Calculated properties

formula & space group & case & functional & result \\
\hline
Li2YScSe3S & Pm & - & EV93 & hole mass (harmonic mean over directions) 0.589 m_e \\
Ni3S & Cmcm & - & r2SCAN+rVV10 & volume 11.5 Å³ per atom \\
SrPdH6 & R-3m & - & MACE-MPA-0 (machine-learned potential) & volume 10.4 Å³ per atom \\
MgLu2GeO6 & R3 & -2.4% biaxial strain in the (0001) plane & DFT-PBEsol & volume 10.8 Å³ per atom \\